Simulation summary

At the PET-OMat-S (machine-learned potential) level, Ru₂PdSi₂ (ruthenium palladium silicide) (space group No. 127) shows a ΔHf of -0.5 eV per atom.
According to HSE06+D3, AgAuS (space group Ima2) (P1 order with 50% unlike pairs) (remark: doubtful: the cells may differ in a second way, such as a distortion that only some of them made, so their differences needn't come from the stated change) has a ΔE relative to the P21/m configuration of 26.19 meV atom⁻¹.
At the r2SCAN meta-GGA level, Sn4SSe2Te (space group R3m) (remark: doubtful) shows a lattice parameter c of 43.13 Å.
At the GW (G0W0@PBE) level, InAl₃P₃Sb (space group No. 25) shows a calculated lowest direct band-gap energy E_dir of 1.560 eV.
According to vdW-DF3-opt1, Nb₂WSi₃C₆ (space group No. 156) has a density of states within about 0.4 eV of the Fermi energy of 0.391 states/eV per atom.
According to RPA@r2SCAN, WReS₂Se₂ (space group No. 156) has a ΔHf of -0.5 eV per atom.
According to DFT-LDA, TiVS2 (space group P-3m1) (remark: doubtful: it includes the strain energy of another functional's geometry) has a ΔE relative to the P3̄1m configuration of -0.663 meV atom⁻¹.
According to r2SCAN+rVV10, vanadium ditelluride (space group No. 205) has a transverse sound velocity vt of the polycrystalline aggregate of 2.596 km/s and a θD from elastic constants of 289.6 K.
At the r2SCAN meta-GGA level, In₂AlSe₄ (indium aluminum selenide) (space group No. 121) shows a density of states within about 0.4 eV of the Fermi energy of 0.291 states/eV per atom.
According to DFT-LDA, intermetallic Pd₅Cu₃ (space group No. 193) (remark: doubtful: it includes the strain energy of another functional's geometry) has a ΔHf of 0.1 eV per atom.
Experiment gives Mg2SnS4 (orthorhombic, Pnma) a density of 3.237 g/cm³ (single crystal, calculated from X-ray cell). According to HSE06 hybrid DFT, Mg₂SnS₄ (magnesium tin sulfide) (space group No. 36) has a volumetric mass density of 3.461 g/cm³, a mean nearest-neighbor separation of 2.518 Å, an a of 3.691 Å, a lattice constant b of 12.33 Å, a lattice parameter c of 12.46 Å and a mean first-shell distance at the S site of 2.579 Å.
At the r2SCAN+D3(BJ) level, Bi2OS2 (space group P4/nmm) shows a mh* (harmonic average over directions) of 0.222 mₑ.
According to PBEsol+DMFT, intermetallic MgNi₂ (space group No. 62) has a largest long-lived d-shell local moment in the paramagnetic state of 0.152 Bohr magnetons, a max. instantaneous d moment of 0.946 Bohr magnetons and a quasiparticle mass enhancement factor m*/mb of 1.733.
At the r2SCAN+D3(BJ)-ATM level, C10H12Br2CuN4O2 (space group P-1) shows a maximum local spin moment of 0.557 Bohr magnetons.
At the MACE-MPA-0 (machine-learned potential) level, Sc₄Sb₂SiP (space group No. 164) shows an elastic stiffness coefficient c44 of 60.73 GPa, a Poisson's ratio νH in the Hill approximation of 0.322, a polycrystalline longitudinal sound velocity of 4.951 km/s, a transverse sound velocity vt of the polycrystalline aggregate of 2.539 km/s and a θD from elastic constants of 301.2 K.
At the TASK level, GeSe2 (space group I-42d) (+0.8% biaxial strain in the (001) plane) shows a mh* (harmonic average over directions) of 0.658 mₑ.